Calculated properties

We ran PW91 on Ge$_{2}$Si [I4/mmm] and found that its volume per atom is 19.0 Å³/atom. We ran r2SCAN meta-GGA on the cesium lithium cobalt fluoride CsLiCoF$_{4}$ [P4/mmm] (3 GPa) and found that its unit-cell edge length a is 3.976 angstrom, its unit-cell edge length c is 6.639 angstrom, its D$_{calc}$ is 4.347 g cm⁻³, its average nearest-neighbor distance ⟨d$_{NN}$⟩ is 2.128 angstrom, its shortest center-to-vertex distance in the Cs coordination polyhedron is 3.136 angstrom and its longest Cs–neighbour distance in the first coordination sphere is 3.320 angstrom.